Simulation summary

At the Boltzmann equation in r2SCAN level, ilmenite-type SnCaO3 shows a coherence fraction κC/(κP + κC) at 300 K from r2SCAN BTE calculations of 2.30 %, a r2SCAN anisotropy ratio (max/min) of the lattice thermal conductivity κL at 300 K of 1.45, a lowest directional κL at 300 K (r2SCAN) of 9.51 W m⁻¹ K⁻¹, a r2SCAN average phonon linewidth-to-frequency ratio at 300 K of 1.5 % and a κl,avg (300 K, phonon BTE, r2SCAN) of 12.39 W m⁻¹ K⁻¹. Measurements on SnCaO3 (Pnma) find a thermal conductivity of 0.0327 W/(cm K), or 3.27 W/(m K) (ceramic, 318.7 K, sample density 5.08 g/cm3, water absorption 0.57%, longitudinal heat flow). At the Boltzmann equation in r2SCAN level, ilmenite-type SnCdO3 shows a coherence fraction κC/(κP + κC) at 300 K from r2SCAN BTE calculations of 2.85 %, a κL,max/κL,min at 300 K (r2SCAN, BTE) of 1.46, a lowest principal lattice thermal conductivity at 300 K from the phonon Boltzmann equation with r2SCAN force constants of 6.38 W m⁻¹ K⁻¹, an average phonon broadening relative to mode frequency at 300 K from the BTE with the r2SCAN functional of 1.71 % and a mean phonon thermal conductivity at 300 K calculated with the r2SCAN functional of 8.3 W m⁻¹ K⁻¹. At the Boltzmann equation in r2SCAN level, AcOF (F-43m) shows a coherence fraction κC/(κP + κC) at 300 K from r2SCAN BTE calculations of 1.00 %, a κL,max/κL,min at 300 K (r2SCAN, BTE) of 1.00, a lowest principal lattice thermal conductivity at 300 K from the phonon Boltzmann equation with r2SCAN force constants of 12.19 W m⁻¹ K⁻¹, an average phonon broadening relative to mode frequency at 300 K from the BTE with the r2SCAN functional of 1.90 % and a mean phonon thermal conductivity at 300 K calculated with the r2SCAN functional of 12.19 W m⁻¹ K⁻¹. According to Boltzmann equation in r2SCAN+rVV10, InSe3 (P1) (remark: relaxed again to a b axis 6% shorter than its try's) has a coherence fraction κC/(κP + κC) at 300 K from r2SCAN BTE calculations of 5.27 % and a r2SCAN average phonon linewidth-to-frequency ratio at 300 K of 2.2 %. According to Boltzmann equation in r2SCAN, Zn3BeO4 (I-42m) has a coherence fraction κC/(κP + κC) at 300 K from r2SCAN BTE calculations of 1.00 %, a κL,max/κL,min at 300 K (r2SCAN, BTE) of 1.10, a lowest principal lattice thermal conductivity at 300 K from the phonon Boltzmann equation with r2SCAN force constants of 21.60 W m⁻¹ K⁻¹, an average phonon broadening relative to mode frequency at 300 K from the BTE with the r2SCAN functional of 0.90 %, a κl,avg (300 K, phonon BTE, r2SCAN) of 23.06 W m⁻¹ K⁻¹ and an isotropically averaged lattice contribution to the thermal conductivity for a crystallite size of 20 nm at 300 K (DFT, r2SCAN) of 5.39 W m⁻¹ K⁻¹. At the Boltzmann equation in r2SCAN level, GaLiTeS (I212121) shows a coherence fraction κC/(κP + κC) at 300 K from r2SCAN BTE calculations of 1.75 %, a κL,max/κL,min at 300 K (r2SCAN, BTE) of 1.30, a lowest principal lattice thermal conductivity at 300 K from the phonon Boltzmann equation with r2SCAN force constants of 4.52 W m⁻¹ K⁻¹, an average phonon broadening relative to mode frequency at 300 K from the BTE with the r2SCAN functional of 1.45 % and a κl,avg (300 K, phonon BTE, r2SCAN) of 5.09 W m⁻¹ K⁻¹. At the Boltzmann equation in r2SCAN level, arsenopyrite-type RuSbTe (P21/c) shows a coherence fraction κC/(κP + κC) at 300 K from r2SCAN BTE calculations of 0.60 %, a κL,max/κL,min at 300 K (r2SCAN, BTE) of 1.15, a lowest principal lattice thermal conductivity at 300 K from the phonon Boltzmann equation with r2SCAN force constants of 16.41 W m⁻¹ K⁻¹, an average phonon broadening relative to mode frequency at 300 K from the BTE with the r2SCAN functional of 0.24 % and a mean phonon thermal conductivity at 300 K calculated with the r2SCAN functional of 17.83 W m⁻¹ K⁻¹. At the Boltzmann equation in r2SCAN level, Mg4ZnSe5 (R3m) shows a coherence fraction κC/(κP + κC) at 300 K from r2SCAN BTE calculations of 0.92 %, a κL,max/κL,min at 300 K (r2SCAN, BTE) of 1.41, a lowest directional κL at 300 K (r2SCAN) of 11.01 W m⁻¹ K⁻¹, an average phonon broadening relative to mode frequency at 300 K from the BTE with the r2SCAN functional of 0.81 % and a κl,avg (300 K, phonon BTE, r2SCAN) of 14.02 W m⁻¹ K⁻¹. At the Boltzmann equation in r2SCAN+rVV10 level, PbSi3Te4 (R3m) shows a coherence fraction κC/(κP + κC) at 300 K from r2SCAN BTE calculations of 16.57 %, a ratio of the largest to the smallest principal lattice thermal conductivity at 300 K in r2SCAN with van der Waals interactions of 1.19, a smallest principal value of the lattice thermal conductivity tensor at 300 K from r²SCAN with van der Waals interactions of 0.94 W m⁻¹ K⁻¹, a mean fractional phonon linewidth ⟨Γ/ω⟩ at T = 300 K from vdW-corrected r²SCAN of 5.4 % and a κl,avg (300 K, phonon BTE, r2SCAN) of 1.07 W m⁻¹ K⁻¹. At the Boltzmann equation in r2SCAN+rVV10 level, wurtzite CdSe shows a coherence fraction κC/(κP + κC) at 300 K from r2SCAN BTE calculations of 1.19 %, a ratio of the largest to the smallest principal lattice thermal conductivity at 300 K in r2SCAN with van der Waals interactions of 1.1, a smallest principal value of the lattice thermal conductivity tensor at 300 K from r²SCAN with van der Waals interactions of 5.07 W m⁻¹ K⁻¹, a mean fractional phonon linewidth ⟨Γ/ω⟩ at T = 300 K from vdW-corrected r²SCAN of 2.7 % and a κl,avg (300 K, phonon BTE, r2SCAN) of 5.24 W m⁻¹ K⁻¹. In experiments on it, the thermal conductivity is 0.063 W/(cm K) (300 K). At the Boltzmann equation in r2SCAN level, CdBeSi2As4 (I-4) shows a coherence fraction κC/(κP + κC) at 300 K from r2SCAN BTE calculations of 0.34 %, a κL,max/κL,min at 300 K (r2SCAN, BTE) of 1.23, a lowest principal lattice thermal conductivity at 300 K from the phonon Boltzmann equation with r2SCAN force constants of 14.47 W m⁻¹ K⁻¹, an average phonon broadening relative to mode frequency at 300 K from the BTE with the r2SCAN functional of 0.51 % and a κl,avg (300 K, phonon BTE, r2SCAN) of 16.66 W m⁻¹ K⁻¹. According to Boltzmann equation in r2SCAN+rVV10, InAl4As5 (Imm2) has a coherence fraction κC/(κP + κC) at 300 K from r2SCAN BTE calculations of 0.66 %, a κL,max/κL,min at 300 K (r2SCAN, BTE) of 1.76, a lowest principal lattice thermal conductivity at 300 K from the phonon Boltzmann equation with r2SCAN force constants of 18.81 W m⁻¹ K⁻¹, an average phonon broadening relative to mode frequency at 300 K from the BTE with the r2SCAN functional of 0.35 % and an average lattice thermal conductivity at 300 K (r2SCAN+rVV10) of 25.5 W m⁻¹ K⁻¹. At the Boltzmann equation in r2SCAN level, NbScN2 (P63/mmc) shows a coherence fraction κC/(κP + κC) at 300 K from r2SCAN BTE calculations of 0.13 % and an average phonon broadening relative to mode frequency at 300 K from the BTE with the r2SCAN functional of 0.36 %. At the Boltzmann equation in r2SCAN level, Sc2ZnO4 spinel shows a coherence fraction κC/(κP + κC) at 300 K from r2SCAN BTE calculations of 3.56 %, a κL,max/κL,min at 300 K (r2SCAN, BTE) of 1.00, a lowest principal lattice thermal conductivity at 300 K from the phonon Boltzmann equation with r2SCAN force constants of 15.26 W m⁻¹ K⁻¹, an average phonon broadening relative to mode frequency at 300 K from the BTE with the r2SCAN functional of 1.76 %, a κl,avg (300 K, phonon BTE, r2SCAN) of 15.26 W m⁻¹ K⁻¹ and an isotropically averaged lattice contribution to the thermal conductivity for a crystallite size of 20 nm at 300 K (DFT, r2SCAN) of 4.64 W m⁻¹ K⁻¹. According to Boltzmann equation in r2SCAN+rVV10, Cu2FeI4 (I-42m) has a coherence fraction κC/(κP + κC) at 300 K from r2SCAN BTE calculations of 3.74 % and an average phonon broadening relative to mode frequency at 300 K from the BTE with the r2SCAN functional of 2.84 %. According to Boltzmann equation in r2SCAN, SrMn2P2 (I4/mmm) has a coherence fraction κC/(κP + κC) at 300 K from r2SCAN BTE calculations of 1.84 % and an average phonon broadening relative to mode frequency at 300 K from the BTE with the r2SCAN functional of 1.23 %. According to Boltzmann equation in r2SCAN+rVV10, InAsSe (Pnma) (remark: relaxed again to a c axis 7% shorter than its try's) has a coherence fraction κC/(κP + κC) at 300 K from r2SCAN BTE calculations of 1.42 % and an average phonon broadening relative to mode frequency at 300 K from the BTE with the r2SCAN functional of 1.38 %. According to Boltzmann equation in r2SCAN, SnCa2O4 (Pbam) has a coherence fraction κC/(κP + κC) at 300 K from r2SCAN BTE calculations of 3.07 %, a κL,max/κL,min at 300 K (r2SCAN, BTE) of 1.95, a lowest directional κL at 300 K (r2SCAN) of 8.68 W m⁻¹ K⁻¹, an average phonon broadening relative to mode frequency at 300 K from the BTE with the r2SCAN functional of 1.41 % and a κl,avg (300 K, phonon BTE, r2SCAN) of 11.47 W m⁻¹ K⁻¹. According to Boltzmann equation in r2SCAN, ZrZn2O4 (C2/m) has a coherence fraction κC/(κP + κC) at 300 K from r2SCAN BTE calculations of 2.82 %, a κL,max/κL,min at 300 K (r2SCAN, BTE) of 1.76, a lowest directional κL at 300 K (r2SCAN) of 7.70 W m⁻¹ K⁻¹, an average phonon broadening relative to mode frequency at 300 K from the BTE with the r2SCAN functional of 2.50 % and a κl,avg (300 K, phonon BTE, r2SCAN) of 11.08 W m⁻¹ K⁻¹. According to Boltzmann equation in r2SCAN, SrO3 (Aea2) has a coherence fraction κC/(κP + κC) at 300 K from r2SCAN BTE calculations of 11.37 %, a r2SCAN anisotropy ratio (max/min) of the lattice thermal conductivity κL at 300 K of 1.2, a lowest directional κL at 300 K (r2SCAN) of 2.20 W m⁻¹ K⁻¹, a r2SCAN average phonon linewidth-to-frequency ratio at 300 K of 7.7 % and a κl,avg (300 K, phonon BTE, r2SCAN) of 2.45 W m⁻¹ K⁻¹. According to Boltzmann equation in r2SCAN, Y2TeS2 (Immm) has a coherence fraction κC/(κP + κC) at 300 K from r2SCAN BTE calculations of 1.77 %, a κL,max/κL,min at 300 K (r2SCAN, BTE) of 1.56, a lowest principal lattice thermal conductivity at 300 K from the phonon Boltzmann equation with r2SCAN force constants of 3.91 W m⁻¹ K⁻¹, an average phonon broadening relative to mode frequency at 300 K from the BTE with the r2SCAN functional of 3.88 % and a κl,avg (300 K, phonon BTE, r2SCAN) of 5.34 W m⁻¹ K⁻¹. According to Boltzmann equation in r2SCAN+rVV10, BaCaSn (Pnma) has a coherence fraction κC/(κP + κC) at 300 K from r2SCAN BTE calculations of 4.23 %, a κL,max/κL,min at 300 K (r2SCAN, BTE) of 1.22, a lowest principal lattice thermal conductivity at 300 K from the phonon Boltzmann equation with r2SCAN force constants of 1.63 W m⁻¹ K⁻¹, a mean fractional phonon linewidth ⟨Γ/ω⟩ at T = 300 K from vdW-corrected r²SCAN of 1.3 % and a κl,avg (300 K, phonon BTE, r2SCAN) of 1.75 W m⁻¹ K⁻¹. At the Boltzmann equation in r2SCAN level, Y2MoO6 (C2/c) shows a coherence fraction κC/(κP + κC) at 300 K from r2SCAN BTE calculations of 20.98 %, a r2SCAN anisotropy ratio (max/min) of the lattice thermal conductivity κL at 300 K of 1.46, a lowest directional κL at 300 K (r2SCAN) of 2.54 W m⁻¹ K⁻¹, a r2SCAN average phonon linewidth-to-frequency ratio at 300 K of 2.4 % and a κl,avg (300 K, phonon BTE, r2SCAN) of 3.02 W m⁻¹ K⁻¹. According to Boltzmann equation in r2SCAN+rVV10, rhombohedral Al4C3 (R-3m) has a coherence fraction κC/(κP + κC) at 300 K from r2SCAN BTE calculations of 1.16 %, a κL,max/κL,min at 300 K (r2SCAN, BTE) of 1.02, a lowest principal lattice thermal conductivity at 300 K from the phonon Boltzmann equation with r2SCAN force constants of 28.82 W m⁻¹ K⁻¹, an average phonon broadening relative to mode frequency at 300 K from the BTE with the r2SCAN functional of 1.17 %, a κl,avg (300 K, phonon BTE, r2SCAN) of 29.28 W m⁻¹ K⁻¹ and an average lattice thermal conductivity at 300 K for a grain size of 20 nm (r2SCAN+rVV10) of 9.84 W m⁻¹ K⁻¹.